DFT results

Q: What does r²SCAN give for Al10Si2O19 [Pm]?
A: The magnetization M is 0.00 μ_B/atom.

Task: estimate the r²SCAN result for Sc2VAl3 [R-3m].
Answer: magnetization M 0.00 μ_B/atom